According to rMS-RPBEl, NiAs-type AlP (space group P63/mmc) has a density of states within about 0.4 eV of the Fermi level of 0.154 states/eV per atom.

According to r2SCAN, Co4NbTi (space group C2/m, No. 12) has a density of states within about 0.4 eV of the Fermi level of 1.316 states/eV per atom.